Computed values

| crystal | system | method | remark | result |
|---|---|---|---|---|
| pristine GaAs(110) | etch step COF2(g) → COF (on 1 As) + F (on 1 Ga) (COF2 breaking its C-F bond), simulation cell of 1.35 nm² | r²SCAN+rVV10 | not checked against measurements | adsorption energy of the pre-reaction complex (negative if exothermic) -0.50 eV; energy of the product state with respect to the non-interacting reactants -0.96 eV |
| planar-constrained hexagonal h-AlN doped with Zr on 6.25% of cation sites and charge-balanced by 2.08% cation vacancies | film constrained in plane to the (0001) net of the wurtzite phase, equibiaxial strain -2%, alloy modeled by one Al$_{44}$Zr$_{3}$N$_{48}$ SQS | PBEsol | not checked against measurements | total energy difference with respect to the wurtzite-phase film 431.8 meV per formula unit |